Computed values

Task: estimate the DD-r2SCAN result for interstitial Ag in alpha-Al2O3 in R-3c (net spin 1 μB at charge +2 and 0 μB at charge +1) (remark: the same atoms are lower as another defect).
Answer: transition level above valence band (+2/+1) 2.88 eV and transition level below conduction band (+2/+1) 7.27 eV

Task: estimate the rev-vdW-DF2 result for the reaction SiHI3* → SiHI2* + I* on Mo/Si-terminated tetragonal MoSi2(110) (remark: it probably has a faster way to split; further bonds break past the saddle).
Answer: I-Si distance in the transition state (breaking bond) 3.67 Å, magnitude of the transition state's imaginary frequency (rigid slab) 16 cm-1, net Bader charge on the adsorbate in the transition state -0.73 e and zero-point correction to the forward barrier -0.02 eV

Q: What does r2SCAN+rVV10 give for the reaction O-H* + Si2Cl6 → O-Si(SiCl3)Cl2* + HCl (first ligand exchange; SiCl3 = trichlorosilyl) on hydroxylated monoclinic ZrO2(-111), with 4.5 bridging OH per nm² (1.33 nm² cell) (remark: the saddle covers only part of the step)?
A: The H-Cl distance at the transition state (a bond that the reaction forms) is 1.66 Å, the Si-O distance at the transition state (a bond that the reaction forms) is 1.69 Å, the O-H distance at the transition state (a bond that the reaction breaks) is 1.11 Å and the Si-Cl distance at the transition state (a bond that the reaction breaks) is 2.99 Å.

Task: estimate the HSE06 on r2SCAN geometries result for an In atom (neighbours O at 2.10, 2.10, 2.13, 2.21 and 2.33 Å; nearest metal In at 2.99 Å; 1.94 Å from the defect) at an O vacancy with one H 3.0 Å away (charge 0; as H on metal; the missing O was bonded to 2 In, 1 Ga and 1 Zn; the metals nearest to the vacant site are In at 1.9 Å, In at 2.0 Å, In at 2.6 Å, In at 2.9 Å and In at 3.4 Å) in amorphous multicomponent oxide with In, Ga and Zn cations in a mole ratio of 2:3:1 (remark: not checked against measurements; a learned potential made the glass; the structure isn't a minimum in HSE06; this method's Ga and In couplings were 30 to 70% too small in two measured radicals; the isotropic part lacks core polarization; this form is never the stable one in HSE06).
Answer: isotropic ¹¹⁵In hyperfine coupling 948 MHz, principal ¹¹⁵In hyperfine value (smallest in size) 897 MHz, principal ¹¹⁵In hyperfine value (middle in size) 899 MHz and principal ¹¹⁵In hyperfine value (largest in size) 1049 MHz

Task: estimate the PBEsol ΔSCF on r2SCAN geometries result for a Si atom (bonded to 2 O at 1.63 to 1.70 Å and 2 N at 1.64 to 1.76 Å; bonded to the added N; 2.1 Å into the amorphous SiO2 from the electrode's outer plane) at N on O's site (1.9 Å into the amorphous SiO2 from the electrode's outer plane) in a stack of TiN(001)/amorphous SiO₂/TiN(001) with an excess of 1.7 O atoms nm⁻² (remark: atoms' shifts narrowly missed their lab check; one small model of the interface; the shift's zero is unsure by a few tenths of an eV; the frozen core made Si's shifts 12% too large in test molecules).
Answer: core-level Si 2p binding-energy shift (relative to the mean line 3 to 5.5 Å from the metal in the amorphous SiO2 without the defect) -1.44 eV, initial-state part of the Si 2p shift (relative to the mean line 3 to 5.5 Å from the metal in the amorphous SiO2 without the defect) -0.57 eV and final-state (screening) part of the Si 2p shift (relative to the mean line 3 to 5.5 Å from the metal in the amorphous SiO2 without the defect) -0.87 eV

Q: What does PBE0-D3(BJ) on r2SCAN+rVV10 geometries give for the reaction Si-N + H2 → Si-H + H-N of one molecule with one Si-N bond in non-crystalline Si₄O₅N₂ (one representative bond, length 1.74 Å, reacting Si center with 2 O and 2 N neighbors, departing N with 3 Si at 115° and 126° relative to the bond) (remark: a learned potential made the glass)?
A: The calculated gap of the cell at Γ (before the molecule comes) is 5.80 eV, the calculated gap of the cell at Γ (with the molecule beside it, before it reacts) is 5.84 eV and the calculated gap of the cell at Γ (in the product) is 5.93 eV.

Q: What does LC-ωPBE-D3(BJ)/SMD//B3LYP-D4 give for the reaction of HCl with GeH₂(OH)–SeGeH₃ (model compound for GeSe) that cleaves the Ge–Se linkage in aqueous solution (microsolvated by 3 additional H2O, c(preassociated etchant) = 1 mol/L, associative path) (remark: this method missed its lab check; no saddle was found, so a constrained structure stands in for it)?
A: The Gibbs energy of the first transition state relative to the separated reactants (Ge-Cl forms, 25 °C) is 46.6 kJ/mol.

Task: estimate the r2SCAN + Landauer transport result for the Σ9 (114) twin boundary in B20 CoSi (remark: this method missed its lab check on pure metals' clean boundaries; sensitive to the cell, as the crystal has few channels; may not be converged).
Answer: specific resistance of one spin channel alone (spin up) 81.7 fΩ m² and specific resistance of one spin channel alone (spin down) 95.0 fΩ m²

Q: What does a mean-field microkinetic model on RPBE//rev-vdW-DF2 (worse than guessing on published processes) give for thermal ALD of W on W(110) from WCl6, then SiH4 (doses: 10 Pa for 2 s then 100 Pa for 10 s, with 5 s purges) (remark: this model missed its lab check; some by-products' volatility is assumed; self-limited growth)?
A: The net W growth per cycle (300 °C) is 1.1 atoms/nm² and the net W growth per cycle (400 °C) is 3.5 atoms/nm².

Q: What does PBEsol on r2SCAN geometries give for La diffusion via vacancies in Os (osmium) in P6₃/mmc, hexagonal (substitutional on the Os site, paired with V_Os) (remark: not checked against measurements; may not be converged with the cell's size)?
A: The solute-vacancy binding energy (positive if they attract) is 2.62 eV.

Q: What does r2SCAN on HSE06 geometries give for the Mg–Al complex (Mg_{In}–Al_{In}) in bixbyite indium(III) oxide in Ia-3, cubic (charge 0, spin 1/2, on the In site with 6 O at a mean 2.18 Å and the In site with 6 O at a mean 2.19 Å, about C1 symmetry, nucleus: In with 6 O at 2.12 to 2.26 Å, 2.26 Å from the atom with the most spin) (remark: a lower, rearranged state exists)?
A: The quadrupole coupling eQVzz/h of ¹¹⁵In is -156 MHz and the net spin on the atom (in its Voronoi cell) is -0.007 electrons.

Task: estimate the ωB97X-D3(BJ) result for the reactant complex of the gas-phase reaction Mo(MeCp)(CO)(NO) + SiH(OSiH3)3 → MoH(Si(OSiH3)3)(MeCp)(CO)(NO) (singlet; second reactant: a molecular model of a hydride; surface modeled: silica).
Answer: H-Si distance (bond that the reaction breaks) 1.47 Å, H-Si Mayer bond order (bond that the reaction breaks) 0.96, Mo-H distance (bond that the reaction forms) 3.70 Å, Mo-H Mayer bond order (bond that the reaction forms) 0.00, Mo-Si distance (bond that the reaction forms) 4.23 Å and Mo-Si Mayer bond order (bond that the reaction forms) 0.00

Task: estimate the r2SCAN+rVV10//rev-vdW-DF2 result for CH₃ on chd-precovered Ru(10-15) (1.2 chd/nm²) (1.69 nm² cell, chd: 1,3-cyclohexadiene) (remark: the same calculation in rev-vdW-DF2 missed its lab check on clean surfaces; the clean surface's cell may differ in width).
Answer: change in adsorption energy from the clean surface (positive if weaker) 0.19 eV

Task: estimate the r2SCAN+rVV10 result for an NbOI2-type monolayer of NbOFCl (F above, Cl below) (in a form with no polar shift, on its own relaxed lattice) (remark: not checked against measurements).
Answer: energy relative to the polar form 6.47 meV per 8-atom cell

Q: What does r2SCAN + one-dimensional multiphonon theory with HSE06 coupling give for the H–Ca complex (Hᵢ–Ca_{Al}) in wurtzite aluminum nitride (N↑ − N↓ equivalent to 0 μB at q = 0 and 1 μB at q = -1, higher-lying local minimum at q = -1) (remark: one charge is never the lowest (negative U); one vibration describes it poorly; other routes probably dominate; such values missed their lab check badly, and real capture can be far faster)?
A: The direct multiphonon capture cross-section at 300 K (hole capture at charge -1) is 2.9e-18 cm².

Task: estimate the ωB97M-V//ωB97X-D3(BJ) result for gaseous CHFCl2 (name: dichlorofluoromethane).
Answer: Cl 3p share of the extra electron's orbital in the fragmented anion 79 %, C 2p share of the extra electron's orbital in the fragmented anion 16 % and root-mean-square radius of the extra electron's orbital in the fragmented anion 2.0 Å

Q: What does BEEF-vdW on rescaled rev-vdW-DF2 geometries give for inward hopping of Cl atoms at the CoSi₂(110) surface with Co/Si termination (chlorine coverage 1.2 nm⁻², from the most favorable site on the surface to the most favorable one at most 2.15 Å beneath it) (remark: not checked against measurements; a lower route may have been missed; the saddle leads to a state with a displaced host atom)?
A: The overall barrier (without zero-point energy) is 6.47 eV.

Q: What does RPBE//rev-vdW-DF2 give for the transfer of one H atom from adsorbed cyclo[CH₂CH₂CHCHCH] to the Al-terminated (10-11) face of Ni₂Al₃ to leave adsorbed CpH (remark: not checked against measurements)?
A: The reaction energy (each species adsorbed separately) is 0.05 eV.

Task: estimate the PBE0-D3(BJ)//ωB97X-D3(BJ) result for gaseous dmap (name: 1-dimethylamino-2-propoxyl radical) (remark: not checked against measurements).
Answer: adiabatic ionization energy (the cation is rearranged) 4.46 eV

Q: What does r2SCAN+rVV10 give for the etch step (*Ge)(*Si)(*SiF)GeF + H(g) → (*Si)(*SiF)GeHF + *Ge• (H• breaking the Ge-Ge back bond) on F/Si₀.₅Ge₀.₅(100)-(2×1) at a coverage of one F on each dimer atom (at a site with one Ge that starts bonded to F at 1.75, Si at 2.40, Si at 2.47 and Ge at 2.43 Å, whose 2.43 Å bond breaks, 1.22 nm² cell) (remark: not checked against measurements; one random arrangement of the alloy)?
A: The reaction energy (from the separated reactants to the product) is -1.11 eV and the reaction energy (from the separated reactants to the product, at the best site found) is -1.25 eV.

Task: estimate the ωB97M-V with measured sublimation enthalpies result for the reaction Mo(N(CH3)2)4(g) + 4 N2H4(g) → Mo(s) + 8 HCN(g) + 16 H2(g) + 2 N2(g) (remark: this method missed its lab check).
Answer: reaction enthalpy at 298 K 7.09 eV

Task: estimate the HSE06 on r2SCAN geometries result for an O atom (bonded to 2 Ga and 1 Zn; 2.85 Å from the defect) at interstitial H (charge -1; as H on metal; nearest metals Zn at 1.7 Å, Ga at 1.8 Å, Ga at 2.7 Å, Zn at 2.8 Å and Zn at 3.0 Å) in amorphous Ga-Zn oxide (Ga:Zn = 1:2) (remark: such values missed their lab check; a learned potential made the glass; usually not the lowest form at this charge; includes a lasting rearrangement of the glass).
Answer: quadrupole coupling C_Q of ¹⁷O 6.12 MHz

Q: What does LDA on r2SCAN+rVV10 geometries give for a tetragonal P4mm PbZr₀.₅Ti₀.₅O₃(001) ferroelectric capacitor with V(001) electrodes under short-circuit boundary conditions (16 cation planes thick, ending in (Zr,Ti)O2 below and PbO above, ordered alloy, bcc V strained to fit the film, single domain, polarized away from the top interface) (remark: not checked against measurements; the electrode is strained by up to 5.3%; an interface reacted; carriers spilled into the film in r2SCAN+rVV10, so barriers and fields reflect a pinned band edge, not the interface)?
A: The out-of-plane electric field in the film (negative if it opposes the polarization) is -4.1 MV/cm.

Task: estimate the r2SCAN+rVV10 result for adsorption of CF₂ on GaAs(100)-(2×2) with As–As dimers, each bonded to one H (coverage 0.78 per nm², reacted: its C on 2 As, inserted into a surface bond, and in the surface 1 As-As bond opened) (remark: not checked against measurements; other products may be lower).
Answer: reactive adsorption energy from the gas (negative if exothermic) -1.99 eV